crystal	symmetry	case	theory	remark	result
Ti	R$\bar{3}$m, rhombohedral	-	r2SCAN-L	-	density of states within about 0.2 eV of the Fermi energy 1.181 states/eV per atom; mean Fermi speed 2.747 10⁵ m/s
CaPt$_2$GaSn	P4/nmm, tetragonal	-	DFT (r2SCAN)	-	density of states within about 0.2 eV of the Fermi energy 0.544 states/eV per atom
Ir$_2$PbB$_2$	I4/mmm, tetragonal	-	MN12-SX	doubtful	density of states within about 0.2 eV of the Fermi energy 0.380 states/eV per atom
AgCu2Al4	Cmmm	on the lattice of RhCu2Al4	rSCAN	-	density of states within about 0.2 eV of the Fermi energy 0.247 states/eV per atom
CuNi5Zn2	I4/mmm	on the lattice of CuNi5Al2	DFT-LDA	-	density of states within about 0.2 eV of the Fermi energy 1.123 states/eV per atom; largest single-site spin moment (m$_{max}$) 0.000 Bohr magnetons
Hg$_2$Zn$_2$STe$_3$	Pmmm, orthorhombic	-	DFT (r2SCAN)	-	density of states within about 0.2 eV of the Fermi energy 0.329 states/eV per atom
Zr$_3$Rh$_2$PdAlIn$_2$	Amm2, orthorhombic	biaxially strained by -2% in the (001) plane	rev-vdW-DF2	-	density of states within about 0.2 eV of the Fermi energy 0.503 states/eV per atom
VRuIrSi$_3$	Pmm2, orthorhombic	-	OFR2	-	density of states within about 0.2 eV of the Fermi energy 0.609 states/eV per atom